Calculated properties

crystal	space group	system	method	e²qQ/h for ²⁵Mg [MHz]	nuclear quadrupole coupling asymmetry η	Voronoi atomic spin population ρ [electrons]	s contribution to the site's PAW-sphere spin magnetisation [electrons]	l = 1 component of the spin population in the atom's PAW sphere [electrons]
MgO	Fm-3m	Sc on Mg's site next to a vacancy of O, charge 0, spin 1/2, about C2v symmetry, nucleus: Mg with 5 O at 2.10 to 2.12 Å, 4.08 Å from the atom with the most spin	DFT-HSE06	0.99	0.14	-0.021	-0.003	-0.002